With DFT (LDA), we obtain for a (010) thin film of Ag2PdF4 (approximately 9 Å thick, indexed in the ordered unit cell, with H on the outermost F sites) a computed direct band gap of 1.214 eV.
Calculations on an Y substitutional on Ba (Y_Ba) (4-fold site) in tetragonal Ba5SrMg4 in P4/mmm (sublattice concentration 1/20) with vdW-DF2 yield a near-Fermi-level density of states (DOS, window half-width ≈ 0.4 eV) of 1.137 states/eV per atom.
With DFT (LDA), we obtain for a (10-10) thin film of Mn2Ge (ca. 14 Å thick, outermost manganese exchanged for nickel) a near-Fermi-level density of states (DOS, window half-width ≈ 0.2 eV) of 1.018 states/eV per atom, a spin polarization P close to the Fermi level of -7.12 % and a largest local spin magnetic moment μ_spin of 2.227 μ_B.
With AM05, we obtain for monoclinic Fe3Co2Ga in C2/m a near-Fermi-level density of states (DOS, window half-width ≈ 0.4 eV) of 0.880 states/eV per atom, a spin polarization P close to the Fermi level of -48.83 % and a largest local spin magnetic moment μ_spin of 2.520 μ_B.